Formula & Space group & Case & Method & Result \\
\hline
monoclinic HfO2 & P21/c & interstitial W, charge +3, spin 1/2, about C1 symmetry, nucleus: O with 3 Hf at 2.12 to 2.40 Å and 1 W at 2.13 Å, 2.13 Å from the atom with the most spin & PBEsol on HSE06 geometries & ¹⁷O Fermi contact term -1.18 MHz; ¹⁷O anisotropic HFCC A$_{aniso}$ (A∥ = A$_{iso}$ + 2A_aniso) -4.16 MHz; eQV_zz/h at the ¹⁷O nucleus -3.83 MHz; site spin magnetisation (Voronoi-cell integration) 0.035 electrons \\
quartz (silica) & P3$_2$21 & $\mathrm{Ge_{Si}}$-$\mathrm{N_{O}}$ complex, charge 0, spin 1/2, about C1 symmetry, nucleus: O with 2 Si at 1.61 Å, 2.67 Å from the atom with the most spin & HSE06 & ¹⁷O Fermi contact term -3.50 MHz; ¹⁷O anisotropic HFCC A$_{aniso}$ (A∥ = A$_{iso}$ + 2A_aniso) -6.77 MHz; eQV_zz/h at the ¹⁷O nucleus -5.25 MHz; quadrupole asymmetry parameter 0.34; site spin magnetisation (Voronoi-cell integration) 0.035 electrons; PAW-sphere s spin population of the atom 0.001 electrons \\